DFT results

Calculations on gaseous Co(OMe)2⁻ (triplet, anion of: dimethoxocobalt) with ωB97X-D3(BJ) yield a vibrational zero-point energy of 2.187 eV.
With ωB97X-D3(BJ), we obtain for gaseous TaMeCl (name: chloro(methyl)tantalum) (remark: a ground state's spin is unsure) a vibrational zero-point energy of 0.936 eV, a lowest harmonic frequency of 72 cm⁻¹ and a max. harmonic vib. freq. of 3143 cm⁻¹.
Calculations on gaseous C2F5 (name: pentafluoroethyl radical) with ωB97X-D3(BJ) yield a vibrational zero-point energy of 0.675 eV, a lowest harmonic frequency of 72 cm⁻¹ and a max. harmonic vib. freq. of 1428 cm⁻¹.
With ωB97X-D3(BJ), we obtain for gaseous W(NH3)⁻ (sextet, in loosely held pieces, anion of: amminetungsten) a vibrational zero-point energy of 0.951 eV, a lowest harmonic frequency of 60 cm⁻¹ and a max. harmonic vib. freq. of 3563 cm⁻¹.
Calculations on gaseous GaBr3(thf)⁻ (doublet, in loosely held pieces, anion of: tribromo(tetrahydrofuran)gallium) with ωB97X-D3(BJ) yield a vibrational zero-point energy of 3.294 eV.
With ωB97X-D3(BJ), we obtain for gaseous MoBr(CO)3⁻ (singlet, anion of: bromotricarbonylmolybdenum) a vibrational zero-point energy of 0.710 eV, a lowest harmonic frequency of 50 cm⁻¹ and a max. harmonic vib. freq. of 2026 cm⁻¹.
Calculations on gaseous FCO⁻ (singlet, much stretched, anion of: fluoroformyl radical) with ωB97X-D3(BJ) yield a vibrational zero-point energy of 0.165 eV.
Calculations on gaseous CF3CH=CF2 (name: 1,1,3,3,3-pentafluoropropene) with ωB97X-D3(BJ) yield a vibrational zero-point energy of 1.162 eV.
Calculations on gaseous In(OEt)3⁻ (doublet, anion of: triethoxoindium) with ωB97X-D3(BJ) yield a vibrational zero-point energy of 5.665 eV.
Calculations on gaseous ZnMe(OiPr)⁻ (doublet, anion of: isopropoxo(methyl)zinc) with ωB97X-D3(BJ) (remark: the ion is at best metastable) yield a vibrational zero-point energy of 3.567 eV.
Calculations on gaseous ScI2 (name: scandium diiodide) with ωB97X-D3(BJ) yield a vibrational zero-point energy of 0.034 eV.
Calculations on gaseous GeMe(NH2)2⁺ (singlet, cation of: diamido(methyl)germanium) with ωB97X-D3(BJ) yield a vibrational zero-point energy of 2.445 eV.
With ωB97X-D3(BJ), we obtain for gaseous RuH(CO)⁻ (triplet, anion of: carbonylhydridoruthenium) (remark: a ground state's spin is unsure) a vibrational zero-point energy of 0.355 eV, a lowest harmonic frequency of 222 cm⁻¹ and a max. harmonic vib. freq. of 1951 cm⁻¹.
With ωB97X-D3(BJ), we obtain for gaseous EtCp⁻ (singlet, anion of: ethylcyclopentadienyl radical) a vibrational zero-point energy of 3.705 eV.
With ωB97X-D3(BJ), we obtain for gaseous InH3(C2H4) (name: (ethylene)trihydridoindium) a vibrational zero-point energy of 1.949 eV.
Calculations on gaseous OEt⁻ (singlet, anion of: ethoxyl radical) with ωB97X-D3(BJ) yield a vibrational zero-point energy of 1.765 eV, a lowest harmonic frequency of 280 cm⁻¹ and a max. harmonic vib. freq. of 3084 cm⁻¹.
Calculations on gaseous SbClBr⁻ (triplet, anion of: bromochloroantimony) with ωB97X-D3(BJ) (remark: a ground state's spin is unsure) yield a vibrational zero-point energy of 0.028 eV.
With ωB97X-D3(BJ), we obtain for gaseous MoO2(Me-amd)⁻ (singlet, anion of: (N,N'-dimethylacetamidinato)dioxomolybdenum) a vibrational zero-point energy of 3.744 eV.
With ωB97X-D3(BJ), we obtain for gaseous ScCl3(NHMe2)⁺ (doublet, in loosely held pieces, cation of: trichloro(dimethylamine)scandium) a vibrational zero-point energy of 2.599 eV.
With ωB97X-D3(BJ), we obtain for gaseous As(OEt)2⁺ (singlet, cation of: diethoxoarsenic) a vibrational zero-point energy of 3.887 eV.
With ωB97X-D3(BJ), we obtain for gaseous Ti(GeH3)Cl3 (name: trichloro(germyl)titanium) a vibrational zero-point energy of 0.758 eV, a lowest harmonic frequency of 70 cm⁻¹ and a max. harmonic vib. freq. of 2190 cm⁻¹.
With ωB97X-D3(BJ), we obtain for gaseous PtO(OH)⁺ (singlet, cation of: hydroxooxoplatinum) a vibrational zero-point energy of 0.435 eV.
With ωB97X-D3(BJ), we obtain for gaseous BCl2(O2CH)⁺ (doublet, cation of: dichloro(formato)borane) a vibrational zero-point energy of 0.850 eV, a lowest harmonic frequency of 106 cm⁻¹ and a max. harmonic vib. freq. of 3125 cm⁻¹.
With ωB97X-D3(BJ), we obtain for gaseous Ni(CO)2(thf) (name: dicarbonyl(tetrahydrofuran)nickel) a vibrational zero-point energy of 3.678 eV.